Computed values

AlB8Mg2Sc in P6/mmm by r²SCAN → formation energy from the elements -0.4 eV per atom
AlAs3KNa5 in P21/c by r²SCAN → modulus of elasticity in shear 14 GPa, E-modulus 35 GPa
BiInNa2Se4 in P2/c by r²SCAN → calculated Eg 1.0 eV
As2CdMgZn in P3m1 by HSE → calculated Eg (direct) 0.88 eV
SnTe2Zr5 in I4/mcm, (111) surface plane by r2SCAN+rVV10 → surface energy γ 1.4 J/m²
ordered CuSn0.5Si0.5S2 in P31 by HSE → calculated Eg (direct) 2.49 eV, bandgap calculated with spin–orbit coupling (SOC) 2.33 eV, crystal density 4.10 g/cc, decomposition energy (negative if stable) 18 meV atom⁻¹
MgN3Nb2 in P63/mcm, gap: HSE06, wavelength: 248, period: 100, width: 27, height: 150 by r2SCAN, with independent particles → optical constant n of the film at a wavelength of 248 nm 2.72, thin-film extinction coefficient (k) at λ = 248 nm 1.65
LiGaAl2SnAs4 in R3m by HSE → calculated Eg 1.5 eV
AlB4Hf in P6/mmm by r²SCAN → volume 9 Å3/atom
Ca3GeCl3 in Pm-3m by r2SCAN+rVV10 → spin polarization of the current (negative for minority spin) -20 %, RMS Fermi velocity vF,rms 3.48 10⁵ m/s, lowest plasma frequency ωp along any direction 2.45 eV, electron mean free path–resistivity product λρ_0 30.1 10⁻¹⁶ Ω m², (ρλ)_min (best transport axis) 30.1 10⁻¹⁶ Ω m², ρλ figure of merit along the least favorable axis 30.1 10⁻¹⁶ Ω m²
C9Si7 in P3m1 by r2SCAN+rVV10 → formation energy from the elements -0.1 eV per atom
MgS in F-43m by r2SCAN+rVV10 → modulus of elasticity in shear 21 GPa, E-modulus 56 GPa
InLa4S3 in Pm-3m, compare: mixture by GGA-PBEsol → PBEsol equilibrium volume 26.86 Å3/atom, PBEsol formation enthalpy ΔHf at 0 K -1.688 eV per atom
ScTaB4 in Immm by r²SCAN → volume 9 Å3/atom
SbSn2Te2 in R3m, temperature: 300, bands: hse06, carriers: electrons, doping: 19 by r2SCAN's bands fitted to HSE06's (with spin-orbit coupling) → SOC-included HSE06 gap of the input bands 0.15 eV
CaMo6S8 in P-1 by r²SCAN → net magnetization 0.0 Bohr magnetons per atom